We ran HSE06 hybrid DFT on a (010)-oriented Al2GaCuIr2Ti3 surface (Amm2) (12.4 Å film) and found that its near-Fermi-level density of states (DOS, window half-width ≈ 0.2 eV) is 0.461 states/eV per atom.
When Sb at the As position in In5N2PAs2 (Cm) (1 in 6) is calculated with AM05 (remark: doubtful: it includes the strain energy of another functional's geometry), the substitutional energy is 0.73 eV.